ZrO₂(1̄11) (monoclinic, hydroxylated, bridging OH at 4.5 nm⁻²), surface O atom (bonded to H and Zr, and to Si of the adsorbate; donating an H bond to Cl; 0.9 Å above the adsorbate-free surface's top heavy atom) beside intact adsorbed Si2Cl6, θ = 0.75 nm⁻² | r2SCAN ΔSCF on r2SCAN+rVV10 geometries (remark: its lab check passed, but had no case like this; partly dissociated, with a bond stretched by over 18%; a bond of the surface opens) | O 1s BE (vs. E_vac of the adsorbate-free surface, one-point calibration to experiment): 536.92 eV | O 1s binding energy shift relative to the substrate peak: 2.25 eV | O 1s XPS shift due to initial-state effects, measured from the substrate's own peak: 1.11 eV | relaxation contribution to the O 1s chemical shift with respect to the substrate peak: 1.14 eV
gaseous S2F10, name: disulfur decafluoride | binary-encounter-Bethe (BEB) theory on G0W0 levels//ωB97X-D3(BJ) (remark: this method missed its lab check) | maximum total ionisation cross section by electron impact: 16.3 Å²
amorphous Ga-Zn-O with Ga:Zn = 5:1, Ga atom (bonded to 4 O; 3.07 Å from the defect) at interstitial H (charge +1; as a hydroxyl; nearest metals Ga at 2.3 Å, Ga at 2.5 Å, Zn at 2.6 Å, Ga at 2.6 Å and Zn at 3.1 Å) | LAK on r2SCAN geometries (remark: such values missed their lab check; a learned potential made the glass) | ⁷¹Ga quadrupole coupling constant (C_Q): -20.1 MHz
Mo2C in Pbcn, Li migration by the vacancy mechanism, on Mo's site, paired with a vacancy of Mo, axes a < c < b | optB86b-vdW on r2SCAN geometries (remark: the same calculation in r2SCAN missed its lab check) | extrinsic diffusion activation energy (fixed vacancy concentration): 2.59 eV
wurtzite AlN, C–Li defect pair (C_N–Li_Al), charge -2, spin 1/2, about C3v symmetry, nucleus: C with 3 Al at 1.89 Å and 1 Li at 2.21 Å, part of the defect and with the most spin | HSE06 | isotropic HFCC for ¹³C: 43.8 MHz | ¹³C anisotropic hyperfine parameter b (A∥ = a + 2b): 60.2 MHz | atomic spin population (Voronoi partitioning): 0.695 electrons | s-orbital spin population in the atom's PAW sphere: 0.018 electrons | atomic p spin population ρp (PAW sphere): 0.336 electrons
hydroxylated (0001) surface of wurtzite-type ZnO, bearing 5.6 bridging OH groups per square nanometre, reaction O-H* + Ga(NMe2)3 → O-Ga(NMe2)2* + HNMe2 (first ligand exchange), 1.08 nm² simulation cell | HSE06-D3(BJ)//r2SCAN+rVV10 (remark: r2SCAN+rVV10 missed its lab check on barriers; a higher saddle may lie on the way; a more strongly bound state lies off this path; the polar slab has an unscreened field) | forward reaction barrier from the adsorbed state: 0.71 eV
fluorinated anatase TiO2(101), with 5.2 terminal F and 5.2 bridging F per nm², recoil ejection of O from the surface, O bonded to 3 Ti atoms of the slab and 1.99 Å lower than the highest atom, initial velocity along the outward normal, 1.16 nm² supercell, T = 0 K | r2SCAN molecular dynamics (remark: not checked against measurements; from the kinematics of one elastic head-on hit from behind, so not a sputtering threshold) | minimum incident He ion energy to reach the recoil threshold: 17.7 eV | minimum incident Ne ion energy to reach the recoil threshold: 11.5 eV | minimum incident Ar ion energy to reach the recoil threshold: 13.9 eV | minimum incident Kr ion energy to reach the recoil threshold: 21.1 eV | minimum incident Xe ion energy to reach the recoil threshold: 29.3 eV | threshold electron energy for knock-on ejection: 76.9 keV
gaseous SnOI2, name: diiodooxotin | binary-encounter-Bethe (BEB) theory on G0W0 levels//ωB97X-D3(BJ) (remark: not checked against measurements) | total EI cross section (70 eV): 15.7 Å² | total EI cross section (100 eV): 14.6 Å² | total EI cross section (200 eV): 10.9 Å² | total EI cross section (500 eV): 6.13 Å² | total EI cross section (1000 eV): 3.64 Å²
diamond (C), Al–Mg defect pair (Al_C–Mg_C), ground-state configuration in each charge state | DD-r2SCAN | (0/+) donor level above the valence band: 1.00 eV | pressure coefficient of ε(+1/0) − EV: -3 meV/GPa | linear pressure coefficient of E_CBM − ε(+1/0): 8 meV/GPa
6-layer WS₂ stacked AbA BcB CaC BcB CaC BcB from bottom to top, stacking order: bottom → top, anions: uppercase | rev-vdW-DF2 with spin-orbit coupling (remark: not checked against measurements) | valence-band maximum (VBM) at Γ vs. vacuum above the slab: -5.309 eV | projected weight of the highest-energy valence band state on layer 1 from the bottom: 2 % | projected weight of the highest-energy valence band state on layer 2 from the bottom: 13 % | projected weight of the highest-energy valence band state on layer 3 from the bottom: 30 % | projected weight of the highest-energy valence band state on layer 4 from the bottom: 30 % | projected weight of the highest-energy valence band state on layer 5 from the bottom: 20 %
reaction ZrCpCl3* → ZrCpCl2* + Cl* on Si-terminated ZrSi2(021) (axes c < a < b) | optB88-vdW//rev-vdW-DF2 (remark: the same calculation in rev-vdW-DF2 missed its lab check; the barrier may be too low, as DFT didn't follow the whole path) | reaction barrier measured from the adsorbed reactant: 0.16 eV | saddle-point energy with respect to the gaseous reactant: -1.44 eV
cleavage of SiH₃Cl* into SiH₃* and Cl* on CsCl-structured RuSi(110) with Ru/Si termination and 12.3 preadsorbed F per nm², periodic surface cell of 0.97 square nanometres | RPBE//rev-vdW-DF2 (remark: the layer has a lower arrangement that the search missed; the barrier may be far too high, as the path may not begin at the reactant's lowest pose; the surface itself rearranges; counts from the reactant's rearranged layer; the top may be too high, as its layer is in a higher form than the reactant's; may include a further rebuilding of the surface; only an estimate, as no saddle converged; it binds differently on the clean surface) | transition-state energy relative to that on the clean surface, both referenced to the gas phase: 2.40 eV
CH₃I on the Ni/Si-terminated NiSi(010) surface (b < a < c setting) | optB88-vdW//rev-vdW-DF2 (remark: the same calculation in rev-vdW-DF2 missed its lab check on binding energies) | Gibbs adsorption energy within the harmonic approximation at 200 °C and 10 Pa: 0.43 eV | Gibbs adsorption energy within the harmonic approximation at 300 °C and 10 Pa: 0.65 eV | Gibbs adsorption energy within the harmonic approximation at 400 °C and 10 Pa: 0.86 eV
Si(100)-(2×1) surface made up of H–Si–Si–OH dimers with all OH groups on one side of the row, band of the symmetric Hf-O stretch of O bonded to Hf and Si (mixed with the Si-O stretch of O bonded to Hf and Si; one mode per cell) at the reacting site after the step O-H* + O-HfCl3* → (O)2HfCl2* + HCl (earlier: HfCl4 binds at O-H and loses Cl as HCl), slab model with a cell area of 1.2 nm² | PBEsol (remark: not checked against measurements; the product may have lower forms; rough, from few k-points) | absolute IR intensity A per cell (E ∥ surface, both directions summed): 30 km/mol
added Ni atom in a-ZrSiO₄, charge q = +3, EF − E_VBM = Eg/2, mean of the per-cell minimum-energy sites | DD-PBE0 on r2SCAN geometries (remark: not checked against measurements; a learned potential made the glass; charge or spin leaves the guest in some cells; an electronic state is unsure; this method may prefer other sites) | insertion energy relative to an isolated Ni atom: -2.01 eV
amorphous InGaZnO_x (In/Ga/Zn molar ratio 1/2/1), In atom (bonded to 6 O; to 5 O without the defect; 2.51 Å from the defect) at interstitial H (charge -1; as a hydroxyl; nearest metals Ga at 2.3 Å, Ga at 2.4 Å, In at 2.5 Å, Ga at 2.6 Å and In at 2.9 Å) | HSE06 on r2SCAN geometries (remark: such values missed their lab check, which had only other elements; a learned potential made the glass; metals trap two of the electrons, and in HSE06 such forms are almost never as stable as charge +1; includes a lasting rearrangement of the glass) | quadrupole coupling constant C_Q of ¹¹⁵In: 241 MHz